{"compound": "cubic calcium fluoride", "system": "-1.5% biaxial strain parallel to (001)", "method": "DFT-PBE", "CBM effective mass [m₀]": 0.56}
{"compound": "beryllium chloride", "space_group": "P3121, no. 152", "method": "DFT-PBE", "CBM effective mass [m₀]": 0.45}
{"compound": "aluminum nitride", "system": "+2% biaxial strain parallel to (0001)", "method": "PBEsol+D3", "CBM effective mass [m₀]": 0.29}
{"compound": "Ca4TeS3", "space_group": "Pm-3m, no. 221", "method": "DFT (LDA)", "CBM effective mass [m₀]": 0.34}